SnPt5Mn (P4/mmm) / r2SCAN / minimum Pt–Sn interatomic distance 2.72 Å / minimum Mn–Pt interatomic distance 2.77 Å